compound & system & method & remark & EIS − E(site⁰) − E(H2O, gas) [eV] & ETS − E(site⁰) − E(H2O, gas) [eV] & final-state energy relative to the isolated neutral site and gas-phase H2O [eV] \\
\hline
regular Si-O bond near the interface of SiO2 on the polar faces of 4H-SiC (model 4) & 1.4 Å into the amorphous SiO2 from interface 1, the Si face, (0001), of 4H-SiC against SiO2, total charge 0, reaction: Si-O + H2O → Si-OH + H-O & r2SCAN+rVV10 & one path at one site in one model; not checked against measurements & -0.42 & 1.02 & 0.39 \\
regular Ga-O bond near the interface of amorphous SiO2 on β-Ga2O3(-201) & 0.0 Å into the β-Ga2O3 from interface 1, total charge 0, reaction: Ga-O + H2O → Ga-OH + H-O & r2SCAN meta-GGA & one path at one site in one model; the bonds that change differ from those named; not checked against measurements & -0.36 & 0.02 & -0.78 \\